Computed values

formula	symmetry	case	functional	average screening-induced shift of the iridium 4f7/2 level [eV]
Al6 Fe1 Ir5	Cmmm	element: Ir	r2SCAN	0.45